Calculated properties

Si(111), with one H on each top Si atom, etch step (*Si)3SiBr + Br2(g) → (*Si)2SiBr2 + *SiBr (Br2 breaking the Si-Si back bond), 1.15 nm² cell; r²SCAN+rVV10; ΔE_ZPE, adsorbed reactant to TS: 0.00 eV; zero-point vibrational energy (ZPVE) contribution to the transition state energy relative to isolated reactants: 0.01 eV; zero-point energy term in the adsorption energy of the pre-reaction complex: 0.01 eV
Si0.5Ge0.5(100) surface with OH on the Si atom and H on the Ge atom of every dimer, on alternating sides of the dimer row, etch step (*Ge)(*GeH)(*Si)Si(OH) + HBr(g) → (*Ge)(*GeH)SiBr(OH) + *SiH (HBr breaking the Si-Si back bond), at the Si that starts bonded to O at 1.66, Si at 2.36, Ge at 2.40 and Ge at 2.47 Å, whose 2.36 Å bond breaks, 1.22 nm² cell; r²SCAN+rVV10 (remark: one random arrangement of the alloy; other bonds change too); ΔE_ZPE, adsorbed reactant to TS: -0.02 eV; zero-point vibrational energy (ZPVE) contribution to the transition state energy relative to isolated reactants: 0.03 eV; zero-point vibrational energy (ZPVE) contribution to the reaction energy from isolated reactants to product: 0.08 eV
clean GaAs (110) facet, reaction Zn(CH3)2(g) → ZnCH3* + CH3* (dissociative adsorption; ZnCH3 goes to the As atom and CH3 to the Ga atom) at two top atoms that surface each other across a trough (bare Ga and bare As), 1.35 nm² cell; r²SCAN+rVV10; change in activation energy on including ZPE, with the adsorbed state as the initial state: -0.02 eV; zero-point vibrational energy (ZPVE) correction to the TS energy, relative to the separated reactants: 0.02 eV; ZPE shift of the initial-state adsorption energy (before reaction): 0.04 eV; zero-point correction to ΔE_rxn, from the separated reactants to the product: 0.05 eV
Ge(111) with a full layer of Cl, one on each top Ge atom, etch step (*Ge)GeCl3 → *GeCl + GeCl2(g) (GeCl2 leaving; once the site has reacted with 2 HCl), 1.25 nm² cell; r²SCAN+rVV10 (remark: includes the strain of a crowded layer; its electronic state is in doubt); ZPE correction to Ea: -0.03 eV
amorphous SiO2 with 2.1 OSiMe3 and 2.1 OH per nm², etch step (*O)3Si(OH) + HCl(g) → (*O)2SiCl(OH) + *OH (HCl breaking the Si-O back bond), at the Si that starts bonded to O at 1.61, O at 1.61, O at 1.62 and O at 1.65 Å, whose 1.65 Å bond breaks, 1.45 nm² cell; r²SCAN+rVV10 (remark: one patch of a glass that a learned potential made; one site of one small amorphous model; the reference surface relaxed to a lower form); ΔE_ZPE, adsorbed reactant to TS: 0.05 eV; zero-point vibrational energy (ZPVE) contribution to the transition state energy relative to isolated reactants: 0.11 eV; zero-point energy term in the adsorption energy of the pre-reaction complex: 0.06 eV; zero-point vibrational energy (ZPVE) contribution to the reaction energy from isolated reactants to product: 0.15 eV
adsorbate-free Mo(110), reaction C5H5* + H* → CpH (ligand's removal by adsorbed hydrogen; following CpH → C5H5* + H*), 1.12 nm² cell; r²SCAN+rVV10; ΔE_ZPE of activation: -0.04 eV; zero-point energy correction to the reaction energy to the separated products: 0.15 eV
β-Si3N4(0001) bearing 6.0 NH2 groups and 6.0 NH groups per nm², reaction N-H* + InMe3 → N-InMe2* + CH4 (first ligand exchange), 1.50 nm² cell; r²SCAN+rVV10; change in activation energy on including ZPE, with the adsorbed state as the initial state: -0.14 eV; zero-point vibrational energy (ZPVE) correction to the TS energy, relative to the separated reactants: -0.06 eV; ZPE shift of the initial-state adsorption energy (before reaction): 0.07 eV; zero-point energy correction to the reaction energy from the separated reactants to the separated products: 0.01 eV
clean GaP (110) facet, reaction Te (adatom) + P (top layer) → Te (top layer) + P (adatom) (an adatom's exchange into the top layer), 1.25 nm² cell; r²SCAN+rVV10; ΔE_ZPE of activation: -0.03 eV; ZPE contribution to the reaction energy ΔE: -0.01 eV
clean AlAs (110) facet, reaction P (adatom) + As (top layer) → P (top layer) + As (adatom) (an adatom's exchange into the top layer), 1.36 nm² cell; r²SCAN+rVV10; ΔE_ZPE of activation: -0.01 eV; ZPE contribution to the reaction energy ΔE: 0.01 eV
fluorinated β-Ga2O3(010), with 2.9 terminal F and 8.7 bridging F per nm², etch step *GaF3 + HCl(g) → *GaF3-Cl + H (on 1 O) (HCl splitting its H-Cl bond), 1.37 nm² cell; r²SCAN+rVV10 (remark: the surface is metastable, as it has a lower form); ΔE_ZPE, adsorbed reactant to TS: -0.05 eV; zero-point vibrational energy (ZPVE) contribution to the transition state energy relative to isolated reactants: 0.01 eV; zero-point energy term in the adsorption energy of the pre-reaction complex: 0.06 eV
H-passivated 4H-SiC(0001), reaction SiH2Cl2(g) + H* → SiH2Cl* + HCl(g) (exchange with a surface group; the two bonds swap partners) at a surface Si atom, 0.98 nm² cell; r²SCAN+rVV10; change in activation energy on including ZPE, with the adsorbed state as the initial state: -0.09 eV; zero-point vibrational energy (ZPVE) correction to the TS energy, relative to the separated reactants: -0.08 eV; ZPE shift of the initial-state adsorption energy (before reaction): 0.01 eV; zero-point energy correction to the reaction energy from the separated reactants to the separated products: -0.08 eV
clean GaN(10-10), reaction B(C2H5)3(g) → B(C2H5)2* + C2H5* (dissociative adsorption; B(C2H5)2 goes to the N atom and C2H5 to the Ga atom) at two top atoms that surface each other across a trough (bare Ga and bare N), 1.32 nm² cell; r²SCAN+rVV10; change in activation energy on including ZPE, with the adsorbed state as the initial state: -0.04 eV; zero-point vibrational energy (ZPVE) correction to the TS energy, relative to the separated reactants: -0.06 eV; ZPE shift of the initial-state adsorption energy (before reaction): -0.03 eV; zero-point correction to ΔE_rxn, from the separated reactants to the product: -0.03 eV